First-principles data

half-Heusler TiCoAs in F-43m by r²SCAN -> Hill shear modulus 99.72 GPa, E_VRH 252.1 GPa, elastic stiffness constant C11 305.5 GPa, elastic stiffness constant C12 114.5 GPa, elastic stiffness constant C44 102.6 GPa, Poisson's ratio νH in the Hill approximation 0.264
Zn₄Sc₃Si₂ in P-62m, no. 189 by PET-OMat-S (machine-learned potential) -> Hill shear modulus 57.63 GPa, E_VRH 142.2 GPa, elastic stiffness constant C11 145.7 GPa, elastic stiffness constant C12 51.20 GPa, elastic stiffness constant C13 62.14 GPa, elastic stiffness constant C33 160.5 GPa
CdBiS2Cl in C2/m by PET-OMAD-S (machine-learned potential) -> Hill shear modulus 20.70 GPa, E_VRH 53.49 GPa, Poisson's ratio νH in the Hill approximation 0.292, polycrystalline longitudinal sound velocity 3.426 km/s, vt (polycrystal) 1.856 km/s, elastic-constant Debye temperature TD 216.0 K
MgCdHf2Ti2O10 in Cm by MACE-MPA-0 (machine-learned potential) -> Hill shear modulus 56.20 GPa, E_VRH 148.6 GPa, maximum phonon frequency at Γ (simulation cell) 725.8 cm-1, energy of mixing ΔE_mix (reference states: MgHfTiO₅ and CdHfTiO₅, both in space group Cmc21) 3.367 meV per atom, Poisson's ratio νH in the Hill approximation 0.322, polycrystalline longitudinal sound velocity 6.037 km/s
TiHf₂S₃Se₃ in R3, no. 146 by PET-OMat-S+D3(BJ) (machine-learned potential) -> Hill shear modulus 28.13 GPa, E_VRH 68.75 GPa, elastic stiffness constant C11 123.2 GPa, elastic stiffness constant C12 27.97 GPa, elastic stiffness constant C13 13.35 GPa, elastic stiffness constant C33 51.87 GPa
IrScO₄ in P2₁/c, no. 14 by SevenNet-0 (machine-learned potential) -> Hill shear modulus 50.94 GPa, E_VRH 137.2 GPa, Poisson's ratio νH in the Hill approximation 0.347, polycrystalline longitudinal sound velocity 5.476 km/s, vt (polycrystal) 2.654 km/s, elastic-constant Debye temperature TD 393.1 K
Cd₂MgSSe₂ in Immm, no. 71 by PBEsol -> Hill shear modulus 37.25 GPa, E_VRH 95.64 GPa, Poisson's ratio νH in the Hill approximation 0.284, polycrystalline longitudinal sound velocity 4.604 km/s, vt (polycrystal) 2.530 km/s, elastic-constant Debye temperature TD 304.9 K
Nb2CuZn3 in P63/mmc by MACE-MPA-0 (machine-learned potential) -> Hill shear modulus 62.43 GPa, E_VRH 163.3 GPa, elastic stiffness constant C11 217.2 GPa, elastic stiffness constant C12 104.4 GPa, elastic stiffness constant C13 102.3 GPa, elastic stiffness constant C33 222.6 GPa
ZnAcAsO in P4/nmm, no. 129 by PBEsol -> Hill shear modulus 37.52 GPa, E_VRH 95.88 GPa, elastic stiffness constant C11 159.3 GPa, elastic stiffness constant C12 37.78 GPa, elastic stiffness constant C13 45.57 GPa
Rb₄STe in R-3m, no. 166 by PBEsol -> Hill shear modulus 6.19 GPa, E_VRH 16.32 GPa, elastic stiffness constant C11 21.92 GPa, elastic stiffness constant C12 11.15 GPa, elastic stiffness constant C13 11.30 GPa, elastic stiffness constant C33 23.76 GPa
CuNi₈Co₄ in C2/m, no. 12 by EAM (force field) -> Hill shear modulus 77.26 GPa, E_VRH 202.2 GPa, Poisson's ratio νH in the Hill approximation 0.308, polycrystalline longitudinal sound velocity 5.601 km/s, vt (polycrystal) 2.947 km/s, elastic-constant Debye temperature TD 440.6 K
W₄Nb₃Ta in Pmmm, no. 47 by MACE-MPA-0 (machine-learned potential) -> Hill shear modulus 87.94 GPa, E_VRH 238.6 GPa, Poisson's ratio νH in the Hill approximation 0.357
NiPt₄Co in P4/mmm, no. 123 by EAM (force field) -> Hill shear modulus 68.31 GPa, E_VRH 187.4 GPa, elastic stiffness constant C11 360.6 GPa, elastic stiffness constant C12 185.4 GPa, elastic stiffness constant C13 214.3 GPa, elastic stiffness constant C33 266.2 GPa
TaNb4N5 in Cm by MACE-MPA-0 (machine-learned potential) -> Hill shear modulus 174.3 GPa, E_VRH 457.4 GPa, Poisson's ratio νH in the Hill approximation 0.312
Y₂SiS in I4₁/amd, no. 141 by PET-OMAD-S (machine-learned potential) -> Hill shear modulus 49.82 GPa, E_VRH 122.8 GPa, elastic stiffness constant C11 194.4 GPa, elastic stiffness constant C12 18.66 GPa, elastic stiffness constant C13 18.22 GPa, elastic stiffness constant C33 190.6 GPa
H₃SBr in R3m, no. 160 by PET-MAD-S 1.6+D3(BJ) (machine-learned potential) (remark: doubtful: it relaxed to a cell whose proportions differ from the given one's by over 8%) -> Hill shear modulus 8.42 GPa, E_VRH 21.44 GPa, elastic stiffness constant C11 36.57 GPa, elastic stiffness constant C12 11.54 GPa, elastic stiffness constant C13 12.73 GPa, elastic stiffness constant C33 13.82 GPa